With HSE06 on r2SCAN+rVV10 geometries, we obtain for zinc blende AlN with In on 4.17% of the cation sites and Lu on 4.17% of the cation sites (stress-free, one quasi-random Al44In2Lu2N48 cell) (remark: not checked against measurements) a VBM position with the wurtzite VBM as zero, anion-aligned of 0.04 eV and a LUMO level relative to the wurtzite phase's LUMO, aligned at the anions of -0.69 eV.

Calculations on layered hexagonal AlN (layers constrained to be planar) co-doped with 2.08% Si on the cation sublattice and 2.08% C on the anion sublattice (fully relaxed, single Al47SiCN47 SQS) with HSE06 on r2SCAN+rVV10 geometries (remark: not checked against measurements) yield a VBM position with the wurtzite VBM as zero, anion-aligned of 0.82 eV and a LUMO level relative to the wurtzite phase's LUMO, aligned at the anions of 0.31 eV.

Calculations on zinc blende ZnO with Mn on 33.3% of the cation sites (stress-free, one quasi-random Zn32Mn16O48 cell) with HSE06 on r2SCAN+rVV10 geometries (remark: not checked against measurements; an electronic state is unsure) yield a VBM position with the wurtzite VBM as zero, anion-aligned of 0.01 eV and a LUMO level relative to the wurtzite phase's LUMO, aligned at the anions of -0.12 eV.

With HSE06 on r2SCAN+rVV10 geometries, we obtain for rocksalt-structured GaN with 4.17% of its cation sites taken by Be and 4.17% by Sn (fully relaxed, single Ga44Be2Sn2N48 SQS) (remark: not checked against measurements) a VBM position with the wurtzite VBM as zero, anion-aligned of 0.06 eV and a LUMO level relative to the wurtzite phase's LUMO, aligned at the anions of -1.02 eV.

With HSE06 on r2SCAN+rVV10 geometries, we obtain for zb-AlN:Sr,Si with Sr on 4.17% and Si on 4.17% of cation sites (fully relaxed, single Al44Sr2Si2N48 SQS) (remark: not checked against measurements) a VBM position with the wurtzite VBM as zero, anion-aligned of 0.69 eV and a LUMO level relative to the wurtzite phase's LUMO, aligned at the anions of -0.98 eV.

Calculations on layered hexagonal (held flat) AlN with Y on 25% of the cation sites, with the dopants confined to every second basal plane (stress-free, Al36Y12N48 cell) with HSE06 on r2SCAN+rVV10 geometries (remark: not checked against measurements) yield a VBM position with the wurtzite VBM as zero, anion-aligned of 0.48 eV and a LUMO level relative to the wurtzite phase's LUMO, aligned at the anions of -0.45 eV.

With HSE06 on r2SCAN+rVV10 geometries, we obtain for Ca/Nb co-substituted GaN in the layered hexagonal phase, kept flat, with cation-site fractions of 33.3% and 16.7%, respectively (fully relaxed, single Ga24Ca16Nb8N48 SQS) (remark: not checked against measurements) a VBM position with the wurtzite VBM as zero, anion-aligned of -0.37 eV and a LUMO level relative to the wurtzite phase's LUMO, aligned at the anions of -0.35 eV.

Calculations on planar-constrained hexagonal h-ZnO doped with Ga on 12.5% of cation sites and charge-balanced by 6.25% cation vacancies (fully relaxed, single Zn39Ga6O48 SQS) with HSE06 on r2SCAN+rVV10 geometries (remark: not checked against measurements) yield a VBM position with the wurtzite VBM as zero, anion-aligned of -0.25 eV and a LUMO level relative to the wurtzite phase's LUMO, aligned at the anions of 0.03 eV.

With HSE06 on r2SCAN+rVV10 geometries, we obtain for zinc blende ZnO with Li on 8.33% of the cation sites and compensating vacancies on 4.17% of the O sites (stress-free, one quasi-random Zn44Li4O46 cell) (remark: not checked against measurements) a VBM position with the wurtzite VBM as zero, anion-aligned of -0.01 eV and a LUMO level relative to the wurtzite phase's LUMO, aligned at the anions of -0.08 eV.

With HSE06 on r2SCAN+rVV10 geometries, we obtain for anion-site As-doped (2.08%) layered hexagonal Al0.75Sc0.25N, constrained flat (fully relaxed, single Al36Sc12N47As SQS) (remark: not checked against measurements) a VBM position with the wurtzite VBM as zero, anion-aligned of 1.10 eV and a LUMO level relative to the wurtzite phase's LUMO, aligned at the anions of -0.18 eV.

With HSE06 on r2SCAN+rVV10 geometries, we obtain for Ca/Sn co-substituted AlN in the layered hexagonal phase, kept flat, with cation-site fractions of 12.5% and 12.5%, respectively (fully relaxed, single Al36Ca6Sn6N48 SQS) (remark: not checked against measurements) a VBM position with the wurtzite VBM as zero, anion-aligned of 0.37 eV and a LUMO level relative to the wurtzite phase's LUMO, aligned at the anions of 0.52 eV.

Calculations on zinc blende Al0.75Sc0.25N with Zn on 4.17% of the cation sites and Zr on 4.17% of the cation sites (stress-free, one quasi-random Al32Sc12Zr2Zn2N48 cell) with HSE06 on r2SCAN+rVV10 geometries (remark: not checked against measurements) yield a VBM position with the wurtzite VBM as zero, anion-aligned of 0.14 eV and a LUMO level relative to the wurtzite phase's LUMO, aligned at the anions of -0.39 eV.

Calculations on layered hexagonal Zn0.67Mg0.33O doped with 4.17 cat% Ca, held flat (fully relaxed, single Zn30Mg16Ca2O48 SQS) with HSE06 on r2SCAN+rVV10 geometries (remark: not checked against measurements) yield a VBM position with the wurtzite VBM as zero, anion-aligned of 0.33 eV and a LUMO level relative to the wurtzite phase's LUMO, aligned at the anions of 0.12 eV.

Calculations on Hf/C co-substituted zinc-blende Al0.67Sc0.33N with cation-site Hf and anion-site C fractions of 8.33% and 8.33% respectively (fully relaxed, single Al28Sc16Hf4C4N44 SQS) with HSE06 on r2SCAN+rVV10 geometries (remark: not checked against measurements) yield a VBM position with the wurtzite VBM as zero, anion-aligned of -0.10 eV and a LUMO level relative to the wurtzite phase's LUMO, aligned at the anions of -0.73 eV.

Calculations on zinc blende ZnO with Ga on 8.33% of the cation sites and compensating vacancies on 4.17% of the cation sites (stress-free, one quasi-random Zn42Ga4O48 cell) with HSE06 on r2SCAN+rVV10 geometries (remark: not checked against measurements) yield a VBM position with the wurtzite VBM as zero, anion-aligned of 0.02 eV and a LUMO level relative to the wurtzite phase's LUMO, aligned at the anions of -0.11 eV.